Computed values

[LAK + Landauer transport] titanium replacing molybdenum at a (112)[1-10] symmetrical tilt boundary in C11b MoSi2, 2.44 solute atoms per nm² (remark: the same calculation in r2SCAN missed its lab check on pure metals' clean boundaries; may not be converged; sensitive to the cell, as the crystal has few channels): solute contribution to the specific grain boundary resistance = 13.5 fΩ m², Sharvin-corrected specific resistance = 29.9 fΩ m², ⟨R⟩, average electron reflection probability = 77.7 %, area-normalised Landauer conductance, G/A = 0.02598 ×10¹⁵ S/m²
[r²SCAN+rVV10] substitutional lanthanum at the Hf site in the 180° polarization domain wall lying on (010) in Pca2_1 HfO2, with the tetragonal pattern reversed and the polar layers in register, which is locally Pbca, charge -1, defect at (0, 0, 0) of the non-polar parent's cell, one defect per 106 Å² of wall: shortest bond length of La at its most favorable position at the domain wall = 2.23 Å, QB(La), lowest-energy site at the wall = 2.14 e, shortest La bond length in the preferred domain = 2.22 Å, q_Bader(La) in the preferred domain = 2.14 e
[GGA-PBEsol] V grown pseudomorphically on fcc Co(111) (remark: the same calculation in r2SCAN+rVV10 missed its lab check on wetting; the program warned about an electronic state): binding energy per atom of the first monolayer relative to free atoms (positive = bound) = 5.61 eV
[r²SCAN-D4/SMD//B3LYP-D4] the aqueous reaction Si(NH2)2(OSiH3)(NHSiH3) + H2O → SiH3(NH2) + Si(OH)(NH2)2(OSiH3), undissociated molecules at 1 mol/L in pure water, no explicit solvent (remark: checked against only a few measurements): Gibbs free energy change for the reaction at 25 °C = -39.3 kJ/mol
[harmonic transition-state theory on rev-vdW-DF2] reaction CH2CHCHO* + O* → CHCHCHO* + OH* on the Cu(111) surface (remark: this method missed its lab check on barriers): base-10 logarithm of the per-site forward rate constant in s⁻¹ at 200 °C and unit coverages = 4.0, base-10 logarithm of the per-site forward rate constant in s⁻¹ at 300 °C and unit coverages = 5.6, base-10 logarithm of the per-site forward rate constant in s⁻¹ at 400 °C and unit coverages = 6.8, log10 of the reverse reaction rate per site in s⁻¹ at unit coverages and 300 °C = 4.6
[GGA-PBEsol] rutile TiO2 with 2 Al for Ti and 1 O vacancy in 8 formula units, lowest arrangement found, (100) film at -1% biaxial strain, space group P1, the ideal rutile cell's axes (remark: the same calculation in r2SCAN+rVV10 missed its lab check; r2SCAN+rVV10 missed a lab check of how strain shifts anatase's soft mode; undoped rutile TiO2 comes out much too soft): soft-mode frequency ωs in the a direction = 260 cm-1, ω_soft (E ∥ b) = 267 cm-1, c-axis soft-mode frequency = 129 cm-1, soft-mode share of the a-axis lattice permittivity = 0.11, soft-mode fraction of the ionic dielectric constant along b = 0.11, fractional soft-mode contribution to ε_ion along c = 0.21
[LAK on r²SCAN geometries] amorphous In-Ga-Zn oxide (In:Ga:Zn = 2:2:1), O atom (bonded to 1 In and 2 Ga; 3.43 Å from the defect) at interstitial H (charge -1; as H on metal; nearest metals In at 1.8 Å, In at 1.9 Å, Ga at 2.7 Å, Ga at 3.2 Å and In at 3.4 Å) (remark: such values missed their lab check; a learned potential made the glass; usually not the lowest form at this charge): C_Q(¹⁷O) = 4.86 MHz
[r²SCAN+rVV10] Li in place of Zn at the 180° domain wall on (10-10) in wurtzite ZnO, the zigzag inversion boundary IDB*, charge -1, one defect per 101 Å² of wall: shortest bond length of Li at its most favorable position at the domain wall = 1.94 Å, QB(Li), lowest-energy site at the wall = 0.89 e, shortest Li bond length in the preferred domain = 1.96 Å, q_Bader(Li) in the preferred domain = 0.89 e
[ωB97M-V//r²SCAN+rVV10] TaCl5/fluorinated w-ZnO(10-10) (11.9 F nm⁻²), coverage 0.75 per nm², intact (remark: not checked against measurements; the surface is metastable, as it has a lower form; at best metastable, as a reacted form is lower in r2SCAN+rVV10; a bond of the surface opens): energy of adsorption, negative when adsorption is favorable = -1.64 eV
[r²SCAN+rVV10] hydrogen-terminated silicon (110) with one Si-H bond per top-layer atom, etch step (*Si)(*SiH)2SiBr + HF(g) → (*Si)(*SiH)SiBrF + *SiH2 (HF breaking the Si-Si chain bond), 1.25 nm² cell (remark: this method missed its lab check on barriers): ΔE‡ relative to the adsorbed reactants = 2.23 eV, saddle-point energy relative to the separated-reactant asymptote = 1.99 eV, reverse activation energy = 1.67 eV
[LDA] Ca-doped m-HfO2 (space group P21/c), 3.12 cat.% Ca, with 1.56% compensating and 1.56% uncompensated vacancies on the O sites, stress-free, one quasi-random Hf31CaO62 cell (remark: not checked against measurements): shortest edge length of the pseudo-cubic unit cell = 5.055 Å, intermediate pseudocubic lattice parameter = 5.142 Å, longest pseudocubic lattice parameter = 5.221 Å
[r²SCAN+rVV10] polar orthorhombic (Pca21) Hf0.5Zr0.5O2 with Si on 3.12% of the cation sites and uncompensated vacancies on 1.56% of the O sites, stress-free, one quasi-random Zr16Hf15SiO63 cell: cell volume divided by the number of cation sites = 33.51 Å³, average polar distortion amplitude per anion, measured from the fluorite positions = 0.267 Å
[optB86b-vdW] stack of α-In2Se3-type In2S3 (fourfold side up), α-In2Se3-type In2S3 (fourfold side up) and α-In2Se3-type In2S3 (fourfold side down) (bottom to top) in AcBbA BaCcB CaAbC stacking, sites lettered from the bottom, anions in capitals (remark: not checked against measurements; rough, as the gap is nearly or fully closed): valence band edge referenced to the upper vacuum level = -6.132 eV, conduction-band minimum (CBM) measured from the upper-surface vacuum level = -6.173 eV
[r²SCAN+rVV10] bare W(110), AlCl3 adsorbed on a full inhibitor layer of aniline (bound by aniline → C6H6N* + ½ H2; 2.0 per nm²), 1.48 nm² cell: d(Cl_ads–W_surf), shortest = 2.72 Å, d(Al_ads–W_surf), shortest = 2.62 Å, Al height of the precursor above the pristine layer's top heavy atom = -0.1 Å, Bader net charge of the adsorbate = -0.40 e
[r²SCAN+rVV10] antiparallel bilayer of SnSe2 with its upper layer shifted 5/12 of the cell's long diagonal from AbC CbA stacking, under a vertical pressure of 4 GPa, sites lettered from the bottom, anions in capitals, AbC AcB is at 1/3 (remark: not checked against measurements): enthalpy difference ΔH with respect to the AbC AcB stacking order = 32.70 meV per unit cell, van der Waals gap (distance between facing atomic planes) = 2.689 Å, potential step ΔV (upper minus lower vacuum) = 42.6 mV
[r²SCAN] amorphous InGaO_x (In/Ga = 1/5), O atom (bonded to 2 In and 1 Ga; to 2 In and 2 Ga without the defect; 3.13 Å from the defect) at interstitial H (charge -1; as H on metal; nearest metals Ga at 1.7 Å, Ga at 1.8 Å, Ga at 2.3 Å, Ga at 2.8 Å and In at 3.3 Å) (remark: not checked against measurements; a learned potential made the glass; usually not the lowest form at this charge; without the cell's charged background, about 0.2 eV higher per unit of positive charge; with the core hole its sign may differ): initial-state contribution to the O 1s binding energy shift from the average over O atoms in the defect-free film = -0.35 eV, initial-state O 1s core-level binding energy shift relative to the same atom in the defect-free structure = 0.09 eV